Calculated properties

crystal  space group  system  theory  remark  result
Co<sub>2</sub>CuNi<sub>2</sub>  P-3m1, trigonal  -  PBEsol+SOC  -  D(E) averaged from about 0.2 eV below to about 0.2 eV above E<sub>F</sub> 0.894 states/eV per atom; largest on-site spin moment 1.602 μB; maximum magnitude of the site-projected orbital moment 0.062 μB
CMo<sub>2</sub>NTi<sub>2</sub>  Imm2, orthorhombic  (010) surface, slab thickness = 8.4 Å  DFT (r2SCAN)  -  D(E) averaged from about 0.2 eV below to about 0.2 eV above E<sub>F</sub> 0.768 states/eV per atom
IrMn<sub>5</sub>  P-62m, hexagonal  -  DFT (r2SCAN)  -  D(E) averaged from about 0.2 eV below to about 0.2 eV above E<sub>F</sub> 1.103 states/eV per atom
wolframite-type ferrous molybdate  -  (110) surface, slab thickness = 7.1 Å  DFT (r2SCAN)  doubtful  D(E) averaged from about 0.2 eV below to about 0.2 eV above E<sub>F</sub> 0.377 states/eV per atom; DOS spin polarization near E<sub>F</sub> -67.93 %; largest on-site spin moment 3.849 μB
Cu4As  I4/m  (110) surface, 12.3 Å film  hybrid DFT (HSE06)  -  D(E) averaged from about 0.2 eV below to about 0.2 eV above E<sub>F</sub> 0.182 states/eV per atom
C<sub>4</sub>CrHf<sub>2</sub>Ti  C2/m, monoclinic  (010) surface, slab thickness = 6.3 Å  DFT (PBEsol)  -  D(E) averaged from about 0.2 eV below to about 0.2 eV above E<sub>F</sub> 0.477 states/eV per atom; largest on-site spin moment 0.000 μB
CoPt2Ni2Si4  P3m1  (11-20) surface, 7.8 Å film  r²SCAN+rVV10  -  D(E) averaged from about 0.2 eV below to about 0.2 eV above E<sub>F</sub> 0.592 states/eV per atom
AlPd<sub>3</sub>Sc<sub>2</sub>  P-3m1, trigonal  (10-10) surface, slab thickness = 11.7 Å  DFT (r2SCAN)  -  D(E) averaged from about 0.2 eV below to about 0.2 eV above E<sub>F</sub> 0.606 states/eV per atom
AuBa<sub>4</sub>Pd  C2/c, monoclinic  (001) surface, slab thickness = 6.4 Å  optB88-vdW  -  D(E) averaged from about 0.2 eV below to about 0.2 eV above E<sub>F</sub> 0.803 states/eV per atom
IrRhW  P2<sub>1</sub>/m, monoclinic  -  DFT (PBEsol)  -  D(E) averaged from about 0.2 eV below to about 0.2 eV above E<sub>F</sub> 0.693 states/eV per atom; arithmetic mean of the Voigt and Reuss shear moduli 181.8 GPa; Hill-averaged Young's modulus 464.3 GPa; ν<sub>VRH</sub> 0.277; polycrystalline P-wave velocity 5.634 km/s; transverse elastic wave velocity in the polycrystal 3.130 km/s
YScSi  I4/mmm  (100) surface, 8.3 Å film  r²SCAN+D3(BJ)  -  D(E) averaged from about 0.2 eV below to about 0.2 eV above E<sub>F</sub> 1.258 states/eV per atom
Ag<sub>3</sub>Al<sub>2</sub>Cu  -  (110)-oriented film, approximately 9 Å thick, indexed in the unit cell of the ordered structure  vdW-DF2  doubtful  D(E) averaged from about 0.2 eV below to about 0.2 eV above E<sub>F</sub> 0.321 states/eV per atom
Ca<sub>2</sub>In<sub>6</sub>Mg  P-3m1, trigonal  -  DFT (PBEsol)  doubtful  D(E) averaged from about 0.2 eV below to about 0.2 eV above E<sub>F</sub> 0.396 states/eV per atom
BiNY<sub>2</sub>  P4/nmm, tetragonal  (100) surface, slab thickness = 11.3 Å  mBEEF  -  D(E) averaged from about 0.2 eV below to about 0.2 eV above E<sub>F</sub> 0.103 states/eV per atom
GeNiTa  Pnma, orthorhombic  (010) surface, slab thickness = 5.6 Å  hybrid DFT (HSE06)  -  D(E) averaged from about 0.2 eV below to about 0.2 eV above E<sub>F</sub> 0.463 states/eV per atom
V2CSn MAX phase  P63/mmc  -  rev-vdW-DF2  -  D(E) averaged from about 0.2 eV below to about 0.2 eV above E<sub>F</sub> 0.710 states/eV per atom
Zn2ZrGe2  Cmcm  (001) surface, 3.8 Å film  DFT (r2SCAN)  doubtful  D(E) averaged from about 0.2 eV below to about 0.2 eV above E<sub>F</sub> 0.439 states/eV per atom
GaGe<sub>2</sub>Sb  I-42d, tetragonal  (110) surface, slab thickness = 8.4 Å  DFT (PBEsol)  -  D(E) averaged from about 0.2 eV below to about 0.2 eV above E<sub>F</sub> 0.182 states/eV per atom
WRhPt  I4mm  (110) surface, 11.7 Å film  DFT (r2SCAN)  -  D(E) averaged from about 0.2 eV below to about 0.2 eV above E<sub>F</sub> 0.860 states/eV per atom
LaPt  -  (110) film, about 13 Å thick, with Sc for the outermost La  PBEsol+SOC  -  D(E) averaged from about 0.2 eV below to about 0.2 eV above E<sub>F</sub> 0.568 states/eV per atom
Pd<sub>2</sub>RhV<sub>2</sub>  I4/mmm, tetragonal  (110) surface, slab thickness = 7.6 Å  hybrid DFT (HSE06)  -  D(E) averaged from about 0.2 eV below to about 0.2 eV above E<sub>F</sub> 0.614 states/eV per atom
Ga<sub>3</sub>Nb<sub>4</sub>Ta  I4/mcm, tetragonal  (101) surface, slab thickness = 6.8 Å  DFT (PBEsol)  doubtful: the average over energy may be far from the value at the Fermi level itself, and can even change the other way  D(E) averaged from about 0.2 eV below to about 0.2 eV above E<sub>F</sub> 0.932 states/eV per atom
LaRuSi<sub>2</sub>  P2<sub>1</sub>/m, monoclinic  (010) surface, slab thickness = 4.1 Å  DFT (PBEsol)  doubtful  D(E) averaged from about 0.2 eV below to about 0.2 eV above E<sub>F</sub> 0.613 states/eV per atom
La<sub>2</sub>PdRu  Fm-3m, cubic  (110) surface, slab thickness = 12.6 Å  optB88-vdW  -  D(E) averaged from about 0.2 eV below to about 0.2 eV above E<sub>F</sub> 0.792 states/eV per atom